crystal	symmetry	case	functional	remark	result
ordered CaS0.8Se0.2	C2/m	-	r2SCAN	-	hole mass (harmonic mean over directions) 0.561 m_e
BSe	R3m	-	rev-vdW-DF2	-	volume 16.3 Å³ per atom
perovskite SrBiO3	-	biaxial ε∥ = +3%, (010) plane	HSE06	-	onset of strong absorption (10 per μm) 1.978 eV; reflectance at 589 nm 40.86 %; refractive index at 589 nm 3.939; extinction coefficient at 589 nm 1.499; refractive index at 193 nm 2.326; extinction coefficient at 193 nm 1.015
Ni2Co4Al3	P-3m1	on the lattice of Ti2Co4Al3	r2SCAN	-	bulk modulus 102 GPa
BaCaCdP2	Cmc21	-	PBEsol	-	energy of formation -0.97 eV per atom
V2Se3SH2	Cm	-	HSE06+D3	-	theoretical band gap 1.58 eV
CoNi4	I4/mmm	-	PBEsol+SOC	-	net moment 0.80 μB per atom
SbCuTe2	P21/m	-	PBEsol	doubtful: the gap is so narrow that the bands may be crossed or inverted	theoretical band gap 0.07 eV
Sb4Se3	R-3m	-	r2SCAN+D3(BJ)	-	energy of formation -0.19 eV per atom
MnNi2Al5	I4/mmm	-	MACE-MPA-0 (machine-learned potential)	-	shear modulus (Hill average) 59.20 GPa; Young's modulus (Hill average) 151.3 GPa; elastic constant C11 194.7 GPa; elastic constant C12 54.13 GPa; elastic constant C13 93.69 GPa; elastic constant C33 149.9 GPa
Mn3B	Pnma	-	MACE-MPA-0 (machine-learned potential)	-	bulk modulus 207 GPa
NiCu	P3m1	pressure: 4 GPa	rSCAN	-	net moment 0.28 μB per atom